PbAl2ZrO6 (P4/mmm), at 4 GPa by DFT-PBEsol => change in volume -1.829 %
gold monoselenide (Fm-3m) by PBE+D3(BJ) => density of states within about 0.2 eV of the Fermi level 0.469 states/eV per atom, energy relative to the C2/m (form 1) structure 84.53 meV/atom
Ba2SrTi3O9 (Pmm2), +1% uniaxial strain along [010] by DFT-PBE (remark: without LO-TO splitting) => highest zone-center phonon frequency 690 cm⁻¹
C54 titanium disilicide (Fddd), -3% uniaxial strain along [001] by DFT-PBE => longest distance from Si to its first shell of neighbours 2.809 Å, mean transverse strain 0.501 %